{"compound": "L12 Pd3Sn", "space_group": "Pm-3m", "system": "(111) surface, 9.3 Å film", "method": "DFT (PBE)", "electron work function [eV]": 4.72}
{"compound": "ZrNbCN (11-20) surface", "space_group": "R3m", "system": "film 9.6 angstroms in thickness", "method": "DFT (PBEsol)", "electron work function [eV]": 3.28}